Computed values

Rb2S(110)/CuInS2(110) interface
functional: r²SCAN+rVV10
work of separation: 0.863 J/m²
shortest nearest-neighbor distance across the interface: 2.46 Å
interface dipole: -2.59 eV